- La3O4Br [Cmcm]: HSE theoretical E_gap 5.29 eV
- pseudowollastonite-type BaGeO3 [No. 15]: r2SCAN shifted to the HSE06 gap lowest photon energy with direct absorption coefficient α_dir ≥ 1 μm⁻¹ 5.64 eV, theoretical absorption onset energy minus bandgap 0.23 eV, lowest photon energy with direct absorption coefficient α_dir ≥ 10 μm⁻¹ 6.41 eV, optical absorption coefficient for vertical transitions at a wavelength of 589 nm 0.00 per μm, η_max of an ideal 0.5 μm thick solar cell (direct transitions only) 0.0 %